Calculated properties

Within rev-vdW-DF2, C6H5NH2 adsorbed on bare Ni(111) (1.20 intact molecules per nm²) is found to have a shortest bond from adsorbate C to surface Ni of 2.03 Å.